DFT results

Zn on Al's site near the interface of amorphous Al2O3 on amorphous InGaZnO4, 5.0 Å into the amorphous Al2O3 from interface 1, at a site bonded to 5 O by HSE (remark: one site in one model; not converged with the cell's size; this method missed its lab check) => 0/-1 trap level above the valence band edge of amorphous InGaZnO4 1.72 eV, conduction band minimum of amorphous InGaZnO4 minus the (0/-1) charge transition level 0.91 eV, 0/-1 trap level above the valence band edge of amorphous Al2O3 1.50 eV, conduction band minimum of amorphous Al2O3 minus the (0/-1) charge transition level 3.93 eV
Cu substituting for Ga, with H added, near the a-SiO2/a-InGaZnO4 interface, distance from interface 1 into the amorphous InGaZnO4: 2.8 Å by TASK (remark: one site in one model; one charge is only metastable; the glass itself may hold the carrier; involves a charge at which the stack's own anions bond to each other; a broken-symmetry spin state; not checked against measurements) => +3/+2 trap level above the valence band edge of amorphous InGaZnO4 -0.08 eV
extra O atom at an interstitial site near the amorphous HfO2/amorphous InGaZnO4 interface, 6.1 Å into the amorphous InGaZnO4 from interface 1, bonded to 1 In + 1 O + 1 Zn at charge 0, bonded to 3 Ga + 1 In at charge -2 by TASK (remark: one site in one model; a metastable level in HSE06; the glass itself may hold the carrier; the same calculation in HSE06 missed its lab check) => -1/-2 trap level above the valence band edge of amorphous InGaZnO4 0.05 eV